The Sc$_\text{Mg}$-Ti$_\text{Mg}$ complex in magnesium oxide MgO (charge +1, spin 1, about C2v symmetry, nucleus: O with 1 Sc at 2.10 Å and 5 Mg at 2.13 to 2.14 Å, 3.6 Å from the atom with the most spin, mean of 2 alike) was studied in DD-PBE0 on HSE06 geometries, where its ¹⁷O hyperfine coupling (A$_{xx}$ + A$_{yy}$ + A$_{zz}$)/3 equals 0.10 MHz, its A$_{dip}$(¹⁷O) (A∥ = A$_{iso}$ + 2A_dip) equals -0.30 MHz, its ¹⁷O quadrupole coupling constant equals 0.41 MHz and its net unpaired spin inside the atomic Voronoi polyhedron equals 0.003 electrons.

Within HSE06 + one-dimensional multiphonon theory, Au on Ga's site in CuAu-I ordered InGaAs2 in P-4m2 (net spin 0 μB at charge 0 and 1 μB at charge -1) (remark: the spin is unsure; other routes probably dominate; depends on where the coupling is taken; such values missed their lab check badly, and real capture can be far faster) is found to have a direct multiphonon-emission cross section for conduction-band electron capture at 300 K, q = 0 of 2.6e-20 cm², a direct multiphonon-emission cross section for conduction-band electron capture at 150 K, q = 0 of 2.3e-21 cm², a direct multiphonon-emission cross section for conduction-band electron capture at 450 K, q = 0 of 8.3e-20 cm², an electron trapping coefficient at 300 K via direct multiphonon emission, trap charge state 0 prior to capture of 1.6e-12 cm³/s, an apparent activation energy for thermally activated electron capture, from σ$_n$(T) near 300 K, capture at charge 0 of 0.08 eV and a σ$_p$ (direct multiphonon, 300 K, q = -1) of 1.8e-19 cm².

Within rev-vdW-DF2, the reaction SiH2I2* → SiH2I* + I* on Co/Si-terminated CoSi(100) precovered with 20.5 Co per nm² (1.17 nm² cell) (remark: this method missed its lab check on clean surfaces' barriers; an adsorbed state may be short-lived; it may split as it lands; further bonds break past the saddle) is found to have an intrinsic activation energy of the surface step, from the adsorbed reactant of 0.07 eV.

Within HSE06 ΔSCF on r2SCAN+rVV10 geometries, a Cl atom (no bond to the surface; accepting 3 H bonds from O) of reacted SiCl4 (split into Cl3Si (on Hf and O) and Cl (with no bond to the surface)) on hydroxylated m-HfO$_2$($\bar{1}$11) surface with terminal OH, bridging OH and H$_2$O coverages of 2.3, 2.3 and 2.3 nm⁻² (coverage = 0.76/nm2) (remark: its lab check passed, but had no case like this; other products may be lower) is found to have a Cl 2p3/2 binding energy (referenced to the vacuum level of the adsorbate-free surface, calibrated to one measured line) of 202.16 eV.